## palladium monosilicide (space group No. 62), stoichiometric composition
RPBE + transition-state theory with r2SCAN vibrations results
remark: the same calculation in r2SCAN missed its lab check on diffusion in compounds; a lower path may exist
E$_a$ of the net-transport (non-tracer) diffusivity of Pd along a at 300 °C: 2.18 eV
log10 of the mass-transport (non-tracer) diffusion coefficient of Pd along the a axis in cm²/s at 100 °C: -31.4
log10 of the mass-transport (non-tracer) diffusion coefficient of Pd along the a axis in cm²/s at 300 °C: -21.1
log10 of the mass-transport (non-tracer) diffusion coefficient of Pd along the a axis in cm²/s at 400 °C: -18.2